- TiSi2(131) surface step SiH2OCH(CH3)2(ad) → SiHOCH(CH3)2(ad) + H(ad) (Strukturbericht C54, Si/Ti-terminated, cell edges a < b < c): rev-vdW-DF2 (remark: this method missed its lab check) forward barrier Ea,fwd, referenced to the adsorbed reactant 0.72 eV
- Ir(hfac)(CO)2* → Ir(hfac)(CO)* + CO* step on an iridium(111) surface precovered with 11.2 aluminum atoms per nm², 1.61 nm² cell, hfac: hexafluoroacetylacetonate: optB88-vdW//rev-vdW-DF2 (remark: the same calculation in rev-vdW-DF2 missed its lab check on clean surfaces' barriers; the surface itself rearranges; it may split as it lands; the search may have missed a lower arrangement of the layer) forward barrier Ea,fwd, referenced to the adsorbed reactant 0.87 eV